Calculated properties

* Sr2MgO2I2 [No. 12], +1% equibiaxial strain in (001): HSE06 cell parameter a 12.25 Å, b-axis lattice constant 4.186 Å, length of lattice vector c 8.250 Å, density 4.517 g/cm³, mean nearest-neighbor separation 2.428 Å, d_min(Mg–first shell) 1.910 Å
* Zr2OsSi2 [C2/m]: r2SCAN heat of formation -0.91 eV per atom
* ordered Hf2.5Zr0.5Se4 [No. 1], uniaxial strain ∥ [001]: +1%, transverse dimensions constant: r2SCAN mean nearest-neighbor separation 2.676 Å, d_min(Se–first shell) 2.642 Å, distance from Se to its farthest first-shell neighbor 2.929 Å
* Ga4Al3As7 [No. 146], 6 GPa: HSE06 volumetric strain -6.693 %
* stannic oxide, 2D form: LDA CBM depth below vacuum 5.87 eV
* Fr2NaLiSe2 [No. 115], under uniaxial strain of -1.5% in the [100] direction: r²SCAN+rVV10 calculated minimum direct energy gap 2.385 eV
* ZrPdGe [No. 62]: r2SCAN volume 17.1 Å3/atom
* Ni2CuSe6 [No. 12], under uniaxial strain of +2% in the [010] direction: vdW-DF3-opt2 near-Fermi-level density of states (DOS, window half-width ≈ 0.2 eV) 0.560 states/eV per atom